First-principles data

PBEsol gives ZrSiC₂ (space group Cm) an average of the 4 shortest interatomic distances from the Zr site of 2.154 Å.